FePSe3 (space group R-3), at 6 GPa
functional: r2SCAN+rVV10
remark: doubtful
electronic DOS in a window of about ±0.2 eV centered on the Fermi energy: 0.327 states/eV per atom

FePtNi2 (space group P2/m)
functional: LDA (VWN)
electronic DOS in a window of about ±0.2 eV centered on the Fermi energy: 1.147 states/eV per atom
Fermi velocity averaged over the Fermi surface: 2.667 10⁵ m/s
spin polarization ratio near the Fermi energy: -65.04 %
maximum local spin moment: 2.810 Bohr magnetons

NbZr3Si4 (space group Pmmm), on the lattice of NbTi3Si4
functional: r2SCAN meta-GGA
electronic DOS in a window of about ±0.2 eV centered on the Fermi energy: 0.476 states/eV per atom

TiAl2 (space group Cmmm)
functional: DFT (PBE)
electronic DOS in a window of about ±0.2 eV centered on the Fermi energy: 0.448 states/eV per atom